Simulation summary

Q: What does GGA-PBEsol give for BiSbIn$_2$O$_6$ (No. 31) (+2% uniaxial deformation along [001])?
A: The lowest zone-center optical phonon frequency (negative if imaginary) is 61.18 cm-1, the relative permittivity ε$_r$ (electronic contribution, averaged over directions) is 6.389 and the mean long-wavelength refractive index is 2.528.

Q: What does HSE06 give for ScPd$_2$Ag (No. 123)?
A: The lowest zone-center optical phonon frequency (negative if imaginary) is 124.9 cm-1.

Q: What does GGA-PBEsol give for Cu$_2$GeS$_2$Te (No. 44) (+2% uniaxial deformation along [010])?
A: The lowest zone-center optical phonon frequency (negative if imaginary) is 66.07 cm-1.

Task: estimate the r²SCAN result for WIr$_2$Ni (No. 123).
Answer: lowest zone-center optical phonon frequency (negative if imaginary) -49.36 cm-1

Q: What does r²SCAN give for Sc5Au (C2/m)?
A: The lowest zone-center optical phonon frequency (negative if imaginary) is 65.89 cm-1.

Task: estimate the GGA-PBEsol result for Sr2Cu (Pnnm) (on the lattice of Sr2Au).
Answer: lowest zone-center optical phonon frequency (negative if imaginary) 33.15 cm-1

Task: estimate the LDA result for vanadium digermanide (No. 139).
Answer: lowest zone-center optical phonon frequency (negative if imaginary) 174.2 cm-1

Q: What does GGA-PBEsol give for Sn$_2$TaNbO$_7$ (No. 8) (+1% uniaxial deformation along [001])?
A: The lowest zone-center optical phonon frequency (negative if imaginary) is 50.78 cm-1, the relative permittivity ε$_r$ (electronic contribution, averaged over directions) is 6.559 and the mean long-wavelength refractive index is 2.561.